Computed values

Calculations on triclinic CsAgRuBr3Cl3 (P1, #1) with DFT-PBEsol yield an average volume per atom of 33 Å³ per atom. With DFT-r2SCAN, we obtain for orthorhombic ordered Ta0.5Nb0.5W3 (Pmmm, #47) an average volume per atom of 16 Å³ per atom. Calculations on In4Se3S (P2/m) with PET-OMAD-S+D3(BJ) (machine-learned potential) yield an average volume per atom of 27 Å³ per atom. With DFT-PBEsol, we obtain for Zr4CoPt (I422) an average volume per atom of 19 Å³ per atom. With DFT-PBEsol, we obtain for rock-salt magnesium selenide (Fm-3m, #225) an average volume per atom of 20 Å³ per atom. Calculations on monoclinic ordered NbPdSi0.75Ge0.25 (Pm, #6) with DFT-PBEsol yield an average volume per atom of 15 Å³ per atom. With DFT-PBEsol, we obtain for monoclinic ordered PbZn0.5Hg0.5Te2 (P2/m, #10) an average volume per atom of 29 Å³ per atom. With DFT-PBEsol, we obtain for Nb5Mo3 (P4/mmm) an average volume per atom of 17 Å³ per atom.